Mg2Zn3O5 (space group C2/m) | MACE-MPA-0+D3(BJ) (machine-learned potential) | volume 10 Å^3/atom
Sn3Si(11-20) (space group P3m1, No. 156), 8.8 Å slab, dangling bonds saturated with H | DFT (PBE) | surface energy referenced to the bulk and molecular H2 0.329 J/m^2
FeNiS4(110) (space group P2/m, No. 10), thickness t = 5.4 Å | DFT-LDA (remark: doubtful) | average nearest-neighbor distance 2.160 Å | film thickness measured between the outermost atomic centers 3.692 Å | min. internuclear distance 2.131 Å
Ti2GaAl (space group Pmmm), (110) surface, 6.9 Å film | DFT (PBEsol) | E_vac − EF 4.4 eV